First-principles data

DFT-HSE06 run on potassium dititanate (K2Ti2O5) (C2/m) finished: calculated smallest direct gap = 5.197 eV
MVS run on Ti4C3Sb (P6_3/mmc) finished: density of states within about 0.4 eV of the Fermi level = 0.396 states/eV per atom
DFT-PBEsol run on intermetallic MoCu (P4/mmm), substitutional W impurity at the Mo site, on 1 of 16 sublattice sites finished: density of states within about 0.4 eV of the Fermi level = 0.663 states/eV per atom
PET-MAD-S 1.6 (machine-learned potential) run on Pb3S2Se (P2_1/m), (010) surface, d_slab = 8.4 Å finished: surface energy = 0.28 J/m²